DFT results

According to r2SCAN, a Fe interstitial defect in m-HfO2 (total magnetic moment 3 μB for q = +3 and 4 μB for q = +2) (remark: the spin is unsure; a lower electronic state was found; the host also self-traps holes; such barriers missed their lab check, and real ones can be far lower) has a classical capture barrier from the configuration-coordinate curves (hole capture at charge +2) of 0.02 eV and a Marcus capture barrier (hole capture at charge +2) of 0.02 eV.
According to r2SCAN, the Ga vacancy neighboring Fe on the Ga site in GaN (total magnetic moment 5 μB for q = -1 and 6 μB for q = -2) (remark: may be a broken-symmetry spin state; the spin is unsure; a lower electronic state was found; from an extrapolated curve; such barriers missed their lab check, and real ones can be far lower) has a classical capture barrier from the configuration-coordinate curves (hole capture at charge -2) of 1.13 eV.
According to r2SCAN, a H interstitial defect neighboring a H interstitial defect in β-Si3N4 (total spin moment of 1 μB in the -1 charge state and 0 μB in the -2 charge state, with a metastable structure in the -1 charge state) (remark: one charge is never the lowest (negative U); the pair isn't bound at some charges; such barriers missed their lab check, and real ones can be far lower) has a classical capture barrier from the configuration-coordinate curves (electron capture at charge -1) of 0.33 eV, a Marcus capture barrier (electron capture at charge -1) of 0.83 eV and a Marcus capture barrier (hole capture at charge -2) of 0.17 eV.
At the DD-r2SCAN level, the divacancy in Ge (total magnetic moment 1 μB for q = -1 and 2 μB for q = -2) (remark: the spin is unsure; a lower electronic state was found; less sure for a partly filled level; depends on the cell's size; from an extrapolated curve; such barriers missed their lab check, and real ones can be far lower) shows a classical capture barrier from the configuration-coordinate curves (electron capture at charge -1) of 2.11 eV.
At the HISS level, Sn on the Ti site in anatase TiO2 (total magnetic moment 1 μB for q = +1 and 0 μB for q = 0) (remark: such barriers missed their lab check, and real ones can be far lower) shows a classical capture barrier from the configuration-coordinate curves (electron capture at charge +1) of 0.62 eV and a Marcus capture barrier (electron capture at charge +1) of 0.59 eV.
According to DD-r2SCAN, Ti on In's site next to a vacancy of O in bixbyite In2O3 [Ia-3] (on the In site with 6 O neighbours at a mean 2.19 Å, net spin 1 μB at charge +2 and 0 μB at charge +1, in a metastable form at charge +1) (remark: a lower state was found; one charge is never the lowest (negative U); the pair isn't bound at some charges; the host also self-traps holes; such barriers missed their lab check, and real ones can be far lower) has a classical capture barrier from the configuration-coordinate curves (hole capture at charge +1) of 1.42 eV.
According to HISS, N on the O site in monoclinic ZrO2 (O sublattice position coordinated by 3 Zr atoms, mean separation 2.09 Å, total spin magnetization 1 μB (charge state +2), 0 μB (charge state +1), metastable state of the +1 defect) (remark: it has rearranged away from the named sites; one charge is never the lowest (negative U); such barriers missed their lab check, and real ones can be far lower) has a classical capture barrier from the configuration-coordinate curves (electron capture at charge +2) of 1.85 eV and a Marcus capture barrier (electron capture at charge +2) of 0.45 eV.
According to r2SCAN, the Zn vacancy neighboring Ag on the Zn site in ZnO (total magnetic moment 0 μB for q = -1 and 1 μB for q = -2) (remark: such barriers missed their lab check, and real ones can be far lower) has a classical capture barrier from the configuration-coordinate curves (electron capture at charge -1) of 0.01 eV, a Marcus capture barrier (electron capture at charge -1) of 0.01 eV and a Marcus capture barrier (hole capture at charge -2) of 0.06 eV.
At the HISS level, Cr on the B site in zinc-blende BN (total magnetic moment 4 μB for q = -1 and 5 μB for q = -2) (remark: such barriers missed their lab check, and real ones can be far lower) shows a classical capture barrier from the configuration-coordinate curves (electron capture at charge -1) of 0.02 eV and a Marcus capture barrier (electron capture at charge -1) of 0.02 eV.
According to HSE06, La on the Zr site in HfZrO4 [No. 7] (total magnetic moment 2 μB for q = +1 and 1 μB for q = 0) (remark: the same atoms are lower as another defect; from an extrapolated curve; such barriers missed their lab check, and real ones can be far lower) has a classical capture barrier from the configuration-coordinate curves (electron capture at charge +1) of 2.27 eV.
According to DD-r2SCAN, the In vacancy neighboring Sn on the Ga site in InGaZnO4 [No. 10] (ordered-cation cell, In site, coordination number 6 (O), d_avg = 2.19 Å, M = 1 μB (q = -1), M = 0 μB (q = -2)) (remark: the same atoms are lower as another defect; from an extrapolated curve; such barriers missed their lab check, and real ones can be far lower) has a classical capture barrier from the configuration-coordinate curves (hole capture at charge -2) of 0.14 eV.
At the r2SCAN level, Mo on the Ti site in tetragonal SrTiO3 (total magnetic moment 2 μB for q = 0 and 3 μB for q = -1) (remark: the carrier changes its orbital on the way; depends on the cell's size; may include a distortion of the host itself; from an extrapolated curve; such barriers missed their lab check, and real ones can be far lower) shows a classical capture barrier from the configuration-coordinate curves (hole capture at charge -1) of 1.29 eV.
According to HISS, the As vacancy neighboring Se on the As site in GaAs (total magnetic moment 1 μB for q = +1 and 0 μB for q = 0) (remark: one charge is never the lowest (negative U); one vibration describes it poorly; from an extrapolated curve; such barriers missed their lab check, and real ones can be far lower) has a classical capture barrier from the configuration-coordinate curves (hole capture at charge 0) of 0.00 eV and a Marcus capture barrier (hole capture at charge 0) of 0.00 eV.
According to HISS, interstitial Fe in alpha-Al2O3 [R-3c] (net spin 3 μB at charge +1 and 2 μB at charge 0) (remark: such barriers missed their lab check, and real ones can be far lower) has a classical capture barrier from the configuration-coordinate curves (electron capture at charge +1) of 0.06 eV and a Marcus capture barrier (electron capture at charge +1) of 0.05 eV.
According to HISS, Sb on N's site in wurtzite AlN [P63mc] (net spin 2 μB at charge +2 and 1 μB at charge +1) (remark: the spin is unsure; from an extrapolated curve; such barriers missed their lab check, and real ones can be far lower) has a classical capture barrier from the configuration-coordinate curves (hole capture at charge +1) of 0.43 eV.
At the HSE06 level, antisite P on the In sublattice in InP (total magnetic moment 0 μB for q = +2 and 1 μB for q = +1) (remark: from an extrapolated curve; such barriers missed their lab check, and real ones can be far lower) shows a classical capture barrier from the configuration-coordinate curves (electron capture at charge +2) of 0.02 eV.